Simulation summary

compound & space group & system & theory & remark & result \\
\hline
cubic Al (aluminum) & Fm-3m, no. 225 & Sn replacing Al at the peak of the γ-surface path for a 1/6[11-2] displacement on (111) & RPBE on r2SCAN geometries & not checked against measurements & ΔE$_{seg}$ (site adjacent to the fault plane, nearest position, negative = segregation favored) -0.144 eV \\
cubic GaN (gallium nitride) & F-43m, no. 216 & copper interstitial at an intrinsic-type stacking fault with (111) fault plane, charge +1 & PBEsol on r2SCAN geometries & not checked against measurements & minimum segregation energy over sites in the planar fault, for the side of the polar fault on which the defect has the lower energy, negative if bound to the fault 0.173 eV; dopant segregation energy at the most favorable site near the fault, taken from the side of the polar fault with the lower dopant energy, negative values meaning segregation is favored 0.012 eV \\
cubic Si (silicon) & Fd-3m, no. 227 & Cr interstitial at an extrinsic (111) SF, charge +1 & HSE06 on r2SCAN geometries & not checked against measurements & segregation energy at the most favorable site in or next to the fault (negative if bound) -0.012 eV \\
cubic ZnTe (zinc telluride) & F-43m, no. 216 & substitutional P on the Te site at the (111) intrinsic stacking fault, charge -1 & HSE06 on r2SCAN geometries & not checked against measurements & dopant segregation energy at the site closest to the fault plane, taken from the side of the polar fault with the lower dopant energy, negative values meaning segregation is favored 0.042 eV; dopant segregation energy at the most favorable site near the fault, taken from the side of the polar fault with the lower dopant energy, negative values meaning segregation is favored 0.025 eV \\
cubic NiAl (nickel monoaluminide) & Pm-3m, no. 221 & manganese on an aluminum site at an antiphase domain boundary lying on (110), with a shift of 1/2[1-11], after sliding sideways from the ideal structure & RPBE on r2SCAN geometries & not checked against measurements & ΔE$_{seg}$ (site adjacent to the fault plane, nearest position, negative = segregation favored) -0.063 eV \\
RuAl & Pm-3m & V on Al's site at the antiphase boundary on (112), with a shift of 1/2[11-1], after sliding sideways from the ideal structure & RPBE on r2SCAN geometries & not checked against measurements & ΔE$_{seg}$ (site adjacent to the fault plane, nearest position, negative = segregation favored) 0.034 eV \\
SiC & F-43m & C on Si's site at the coherent twin boundary on (111), a rotation twin, charge 0 & DFT-r2SCAN & not checked against measurements & ΔE$_{seg}$ (site adjacent to the fault plane, nearest position, negative = segregation favored) 0.033 eV; segregation energy at the lowest-energy site near the fault (negative = bound) -0.019 eV; Δγ per 1% of sites (dilute random solution estimate) -0.4 mJ/m² \\
cubic Al$_3$Sc (scandium trialuminide) & Pm-3m, no. 221 & Ti_Sc at the (111) CTB & PBEsol on r2SCAN geometries & not checked against measurements; the reference site may not be converged & ΔE$_{seg}$ (site adjacent to the fault plane, nearest position, negative = segregation favored) 0.037 eV; segregation energy at the lowest-energy site near the fault (negative = bound) 0.028 eV \\
Br in place of one Si atom 2.7 Å below the Si-terminated IrSi(011) surface & - & axes b < a < c & rev-vdW-DF2 & this method missed its lab check on pure metals; a whole plane shifted sideways, so it may depend on the slab's size; reference state: a whole plane shifted sideways, so it may depend on the slab's size & segregation energy ΔE$_{seg}$ referenced to a like site 4.5 Å beneath the surface (negative values favour this site) 0.61 eV \\
cubic Pt (platinum) & Fm-3m, no. 225 & oxygen interstitial at an intrinsic-type stacking fault with (111) fault plane & PBEsol on r2SCAN geometries & not checked against measurements & segregation energy for the most stable site in the planar fault, with negative values meaning binding -0.200 eV \\
cubic Ge (germanium) & Fd-3m, no. 227 & substitutional Ti on the Ge site at the (111) intrinsic stacking fault, charge 0 & HSE06 on r2SCAN geometries (VASP) & not checked against measurements & ΔE$_{seg}$ (site adjacent to the fault plane, nearest position, negative = segregation favored) -0.149 eV \\
one copper atom incorporated on the silicon sublattice in the outermost plane of the silicon-terminated (021) face of ZrSi$_2$ & - & axes c < a < b & BEEF-vdW on rescaled rev-vdW-DF2 geometries & the same calculation in rev-vdW-DF2 missed its lab check on pure metals; reference state: run without spin, though it may be magnetic & segregation energy ΔE$_{seg}$ referenced to a like site 5.6 Å beneath the surface (negative values favour this site) 0.00 eV \\